Simulation summary

Task: estimate the r²SCAN result for Al3Cu2IrZr3 in P-62m, #189.
Answer: states at the Fermi level per eV per atom of its element (Zr 4d) 1.24, states at the Fermi level per eV per atom of its element (Ir 5d) 0.44, states at the Fermi level per eV per atom of its element (Cu 3d) 0.21 and states at the Fermi level per eV per atom of its element (Al 3p) 0.46